Computed values

ZrHfCd2O6 (R3) by LDA (remark: doubtful: it includes the strain energy of another functional's geometry) => energy of mixing ΔE_mix (reference states: CdZrO3 and CdHfO3, both in space group R32) -0.061 meV/atom